Computed values

crystal  symmetry  functional  remark  formation energy [eV per atom]
MgPd2O3  Immm  PBEsol  -  -0.91
Cu2Ge3O8  C2/m, #12  SOGGA  not the ground state  -1.32
CsAuO2  C2/m, #12  r2SCAN  doubtful: two programs disagree under PBEsol  -0.81
Mg3Zn3S4Se2  P4mm, #99  r2SCAN+SOC  doubtful: it includes the strain energy of another functional's geometry  -1.09
ordered In0.8Al0.2P  Imm2, #44  PBEsol  -  -0.28
ZnIn2GeO6  P-3m1, #164  HSE06+D3(BJ)  doubtful: it includes the strain energy of another functional's geometry  -1.31
ordered GaP0.5As0.25Sb0.25  Pmm2, #25  LDA  -  -0.29
LaTi2Ni  P4/mmm, #123  r2SCAN  -  0.06